First-principles data

compound  symmetry  case  method  remark  result
(010)-oriented Sc₂Pd₂Ge₃ surface  Cmcm, No. 63  film thickness 8.8 Å  r2SCAN  -  density of states within about 0.2 eV of the Fermi level 0.531 states/eV per atom
Fe2Ge  -  (110) film, about 11 Å thick  HISS  -  density of states within about 0.2 eV of the Fermi level 0.241 states/eV per atom; spin polarisation near the Fermi level 9.33 %; largest spin moment on one atom 3.155 μB
Zr3As2  -  (001) film, about 10 Å thick, with Ti for the outermost Zr  r2SCAN  -  density of states within about 0.2 eV of the Fermi level 0.610 states/eV per atom; spin polarisation near the Fermi level 2.09 %; largest spin moment on one atom 0.691 μB
(010)-oriented Mg₂LaPt surface  Cmcm, No. 63  film thickness 5.2 Å  r2SCAN  doubtful  density of states within about 0.2 eV of the Fermi level 0.687 states/eV per atom
Sc5CoGa4  P4/mmm  -  r2SCAN  -  density of states within about 0.2 eV of the Fermi level 0.370 states/eV per atom; spin polarisation near the Fermi level 18.95 %; largest spin moment on one atom 1.480 μB
Ca₃IrAl₃Si₂  -  (101̄0) thin film, thickness: approx. 12 Å, indexing: ordered cell, substitution: Mg for outermost Ca  PBEsol  -  density of states within about 0.2 eV of the Fermi level 0.483 states/eV per atom
(101̄1)-oriented YFe₆Si₆ surface  P6/mmm, No. 191  film thickness 11.1 Å  PBEsol  -  density of states within about 0.2 eV of the Fermi level 0.798 states/eV per atom; spin polarisation near the Fermi level -43.48 %; largest spin moment on one atom 1.681 μB
Fe2CoPdNi2  C2/m  (100) surface, 11.3 Å film  PBEsol  -  density of states within about 0.2 eV of the Fermi level 1.027 states/eV per atom; spin polarisation near the Fermi level -64.36 %; largest spin moment on one atom 2.975 μB
(100)-oriented Au₂Cu₂SnSb surface  I4mm, No. 107  film thickness 8.3 Å  PBEsol  doubtful  density of states within about 0.2 eV of the Fermi level 0.341 states/eV per atom
IrPt8  I4/mmm  (001) surface, 3.9 Å film  r2SCAN  -  density of states within about 0.2 eV of the Fermi level 1.330 states/eV per atom
(100)-oriented LaAuGaAl₂ surface  Imm2, No. 44  film thickness 4.3 Å  r²SCAN+SOC  doubtful  density of states within about 0.2 eV of the Fermi level 0.507 states/eV per atom
Ag5Se2S  Imm2  (100) surface, 10.9 Å film  LDA  -  density of states within about 0.2 eV of the Fermi level 0.499 states/eV per atom